Calculated properties

Compound  Symmetry  System  Method  Remark  Net spin on the atom (in its Voronoi cell) [electrons]
4H-silicon carbide  No. 186  Cu dopant on a Si site, 4H polytype, charge -1, spin 1, on the hexagonal site of Si, about C3v symmetry, nucleus: Si with 4 C at 1.85 to 1.90 Å, 3.06 Å from the atom with the most spin, mean of 6 alike  r²SCAN on HSE06 geometries  not fully relaxed  0.012
zinc-blende SiGe  -  C–vacancy complex (C(Si)–V(Si)), an ordered alloy, charge +1, spin 1/2, about Cs symmetry, nucleus: C with 4 Ge at 2.07 to 2.09 Å, part of the defect, 2.07 Å from the atom with the most spin  r²SCAN on HSE06 geometries  sensitive to the k-mesh  0.059
c-silicon  -  Ge–Si complex (Ge(Si)–Si(i)), charge -1, spin 1/2, about Cs symmetry, nucleus: Ge with 4 Si at 2.34 to 2.53 Å, part of the defect and with the most spin  r²SCAN on HSE06 geometries  probably depends on the cell's size; sensitive to the k-mesh  0.123
beta-silicon nitride  -  C–C complex (C(N)–C(Si)), charge 0, spin 1/2, on the N site with 3 Si at a mean 1.73 Å, about Cs symmetry, nucleus: C with 3 N at 1.53 to 1.54 Å and 1 C at 1.55 Å, part of the defect, 1.55 Å from the atom with the most spin  r²SCAN on HSE06 geometries  -  -0.009
m-hafnium oxide  -  Sn–H complex (Sn(Hf)–H(i)), charge 0, spin 1/2, about C1 symmetry, nucleus: Hf with 7 O at 2.06 to 2.23 Å, 3.95 Å from the atom with the most spin  DD-PBE0 on HSE06 geometries  this charge is never the stable one  0.007
alpha-quartz silica  No. 154  Pt dopant on a Si site, charge +1, spin 1/2, about C2 symmetry, nucleus: Si with 4 O at 1.59 to 1.68 Å, 3.13 Å from the atom with the most spin, mean of 2 alike  r²SCAN on HSE06 geometries  the ground state is unsure  0.001
monoclinic HZO  No. 7  F dopant on an O site, polar orthorhombic phase, Hf and Zr in alternate (001) planes, charge 0, spin 1/2, on the O site with 1 Hf and 2 Zr at a mean 2.11 Å, about C1 symmetry, nucleus: F with 2 Zr at 2.20 to 2.30 Å, 1 Hf at 2.23 Å and 1 O at 2.47 Å, part of the defect, 2.2 Å from the atom with the most spin  r²SCAN on HSE06 geometries  -  0.015
monoclinic ZrO2  P21/c  vacancy of O, charge +1, spin 1/2, on the O site with 3 Zr at a mean 2.09 Å, about C1 symmetry, nucleus: Zr with 6 O at 2.04 to 2.26 Å, 3.47 Å from the atom with the most spin  r²SCAN on HSE06 geometries  -  0.200